Simulation summary

When chalcopyrite zinc silicon arsenide (temperature: 300) is calculated with DFT-PBEsol, the rise in the lattice thermal conductivity in PBEsol at 300 K with one isotope of each element is 3.3 %.

We ran DFT-PBEsol on chalcopyrite copper aluminum ditelluride and found that its rise in the lattice thermal conductivity in PBEsol at 300 K with one isotope of each element is 2.2 %.